DFT results

DFT-PBE gives CoNiSi4 [I41/amd, #141] (-0.8% uniaxial strain along [110]) a lattice constant a of 5.366 Å, a lattice constant c of 10.78 Å, a calculated density of 4.921 g/cc, an average nearest-neighbor distance of 2.317 Å, a shortest bond length from Si to its first coordination sphere of 2.313 Å and a maximum first-shell Si–neighbour separation r_max of 2.341 Å.
DFT-PBEsol predicts that Pd2Ni2SiGe3 [Pm, #6] (+2% biaxial strain in the (001) plane) has a lattice constant a of 5.611 Å, a lattice parameter b of 3.545 Å, a lattice constant c of 5.796 Å, a calculated density of 8.301 g/cc, an average nearest-neighbor distance of 2.372 Å and a shortest bond length from Pd to its first coordination sphere of 2.446 Å.